DFT results

We ran PET-OMat-S (machine-learned potential) on Fe2Pd2Al intermetallic (R-3m, #166) and found that its elastic stiffness c44 is 53.33 GPa, its polycrystalline Poisson's ratio ν (Hill average) is 0.344, its speed of sound (longitudinal, polycrystalline) is 4.967 km s⁻¹, its transverse sound velocity vt of the polycrystalline aggregate is 2.421 km s⁻¹ and its θD from the mean sound velocity is 338.6 K.
When Zr2VMo2 intermetallic (R-3m, #166) is calculated with PET-MAD-S 1.6 (machine-learned potential), the elastic stiffness c44 is 44.13 GPa, the polycrystalline Poisson's ratio ν (Hill average) is 0.386, the speed of sound (longitudinal, polycrystalline) is 4.755 km s⁻¹, the transverse sound velocity vt of the polycrystalline aggregate is 2.052 km s⁻¹ and the θD from the mean sound velocity is 264.9 K.
We ran PBEsol+U+D4 on Hg3Se2Te (P3m1, #156) and found that its elastic stiffness c44 is 11.40 GPa, its polycrystalline Poisson's ratio ν (Hill average) is 0.381, its speed of sound (longitudinal, polycrystalline) is 2.895 km s⁻¹, its transverse sound velocity vt of the polycrystalline aggregate is 1.269 km s⁻¹ and its θD from the mean sound velocity is 137.3 K.
We ran PET-OMat-S (machine-learned potential) on TiCu4 (I4/m) and found that its elastic stiffness c44 is 76.51 GPa, its polycrystalline Poisson's ratio ν (Hill average) is 0.344, its speed of sound (longitudinal, polycrystalline) is 5.025 km s⁻¹, its transverse sound velocity vt of the polycrystalline aggregate is 2.453 km s⁻¹ and its θD from the mean sound velocity is 352.0 K.
When ZnSb2S (R3m, #160) is calculated with PET-OMAD-S+D3(BJ) (machine-learned potential), the elastic stiffness c44 is 11.42 GPa and the polycrystalline Poisson's ratio ν (Hill average) is 0.301.
We ran PBEsol on the barium bismuth oxide BaBi2O6 (P-31m, #162) and found that its elastic stiffness c44 is 29.36 GPa, its polycrystalline Poisson's ratio ν (Hill average) is 0.319, its speed of sound (longitudinal, polycrystalline) is 4.084 km s⁻¹, its transverse sound velocity vt of the polycrystalline aggregate is 2.105 km s⁻¹ and its θD from the mean sound velocity is 271.3 K.
We ran PET-MAD-S 1.6 (machine-learned potential) on the thallium vanadium fluoride TlVF6 (R-3m, #166) and found that its elastic stiffness c44 is 2.84 GPa, its polycrystalline Poisson's ratio ν (Hill average) is 0.327, its speed of sound (longitudinal, polycrystalline) is 2.379 km s⁻¹, its transverse sound velocity vt of the polycrystalline aggregate is 1.206 km s⁻¹ and its θD from the mean sound velocity is 162.1 K.
We ran r2SCAN on YPdGa6 intermetallic (P4/mmm, #123) and found that its elastic stiffness c44 is 19.54 GPa, its polycrystalline Poisson's ratio ν (Hill average) is 0.431, its speed of sound (longitudinal, polycrystalline) is 3.907 km s⁻¹, its transverse sound velocity vt of the polycrystalline aggregate is 1.364 km s⁻¹ and its θD from the mean sound velocity is 175.2 K.
When Ta3VW2C3 (P3m1) is calculated with PET-OMat-S (machine-learned potential), the elastic stiffness c44 is 99.08 GPa, the polycrystalline Poisson's ratio ν (Hill average) is 0.289, the speed of sound (longitudinal, polycrystalline) is 5.428 km s⁻¹, the transverse sound velocity vt of the polycrystalline aggregate is 2.954 km s⁻¹ and the θD from the mean sound velocity is 417.1 K.
When TaCu2 intermetallic (P6/mmm, #191) is calculated with EAM (force field), the elastic stiffness c44 is 35.50 GPa, the polycrystalline Poisson's ratio ν (Hill average) is 0.331, the speed of sound (longitudinal, polycrystalline) is 4.088 km s⁻¹, the transverse sound velocity vt of the polycrystalline aggregate is 2.057 km s⁻¹ and the θD from the mean sound velocity is 286.9 K.
When BaAgCuZn (R3m) is calculated with SevenNet-l3i5 (machine-learned potential), the elastic stiffness c44 is 8.97 GPa, the polycrystalline Poisson's ratio ν (Hill average) is 0.362, the speed of sound (longitudinal, polycrystalline) is 3.148 km s⁻¹, the transverse sound velocity vt of the polycrystalline aggregate is 1.466 km s⁻¹ and the θD from the mean sound velocity is 167.9 K.
When Y2SbTe (R3m) is calculated with PET-MAD-S 1.6 (machine-learned potential), the elastic stiffness c44 is 38.82 GPa, the polycrystalline Poisson's ratio ν (Hill average) is 0.270, the speed of sound (longitudinal, polycrystalline) is 4.136 km s⁻¹, the transverse sound velocity vt of the polycrystalline aggregate is 2.321 km s⁻¹ and the θD from the mean sound velocity is 247.1 K.
When Hg3S2Te (P6_3mc, #186) is calculated with PBEsol, the elastic stiffness c44 is 11.27 GPa, the polycrystalline Poisson's ratio ν (Hill average) is 0.378, the speed of sound (longitudinal, polycrystalline) is 2.984 km s⁻¹, the transverse sound velocity vt of the polycrystalline aggregate is 1.324 km s⁻¹ and the θD from the mean sound velocity is 146.0 K.
When CaNiCu4 intermetallic (P-6m2, #187) is calculated with SevenNet-0 (machine-learned potential), the elastic stiffness c44 is 40.91 GPa, the polycrystalline Poisson's ratio ν (Hill average) is 0.327, the speed of sound (longitudinal, polycrystalline) is 4.857 km s⁻¹, the transverse sound velocity vt of the polycrystalline aggregate is 2.464 km s⁻¹ and the θD from the mean sound velocity is 335.0 K.
When the beryllium cadmium telluride Be4CdTe5 (I-4m2, #119) is calculated with GFN1-xTB (tight binding), the elastic stiffness c44 is 45.11 GPa, the polycrystalline Poisson's ratio ν (Hill average) is 0.272, the speed of sound (longitudinal, polycrystalline) is 4.849 km s⁻¹, the transverse sound velocity vt of the polycrystalline aggregate is 2.716 km s⁻¹ and the θD from the mean sound velocity is 313.5 K.
When MgSc2HfO6 (R3) is calculated with MACE-MPA-0 (machine-learned potential), the elastic stiffness c44 is 78.56 GPa, the polycrystalline Poisson's ratio ν (Hill average) is 0.282, the speed of sound (longitudinal, polycrystalline) is 6.887 km s⁻¹, the transverse sound velocity vt of the polycrystalline aggregate is 3.795 km s⁻¹ and the θD from the mean sound velocity is 552.0 K.